First-principles data

When a neutral Al vacancy (next to 2 As and 2 Sb) in In2AlAsSb2 [Pm] (24-atom cell, from the pure elements) is calculated with r2SCAN meta-GGA (remark: doubtful), the formation enthalpy is 2.74 eV.

When SrCaIrPtSn4 [Amm2, orthorhombic] is calculated with r2SCAN meta-GGA, the volumetric mass density is 8.689 g/cm3, the average distance from each atom to its closest neighbor is 2.844 angstrom, the a-axis lattice constant is 7.666 angstrom, the unit-cell parameter b is 4.367 angstrom, the lattice parameter c is 11.30 angstrom and the average distance from Sr to its 13 nearest neighbors is 3.449 angstrom.

We ran HSE06 hybrid DFT on the (110) surface of MgHgSe2 [I-42d] (10.6 Å film) and found that its surface energy per unit area is 0.31 J/m2.

We ran r2SCAN meta-GGA on Zr4NiAg [P4/mcc] and found that its mean atomic volume is 19.9 A^3/atom.